First-principles data

Compound & Symmetry & Method & Result \\
\hline
In2Ir3S2 & No. 166 & r2SCAN & mean Bader charge on iridium atoms -0.30 e; mean Bader charge on indium atoms 1.00 e; mean Bader charge on sulfur atoms -0.55 e \\
C20H13ClN2O3S & P-1 & r2SCAN+rVV10 & mean Bader basin volume V_Bader of C 10.0 Å³; mean Bader basin volume V_Bader of H 6.3 Å³; mean Bader basin volume V_Bader of O 16.8 Å³; mean Bader basin volume V_Bader of N 8.9 Å³; mean Bader basin volume V_Bader of S 25.6 Å³; mean Bader basin volume V_Bader of Cl 30.8 Å³ \\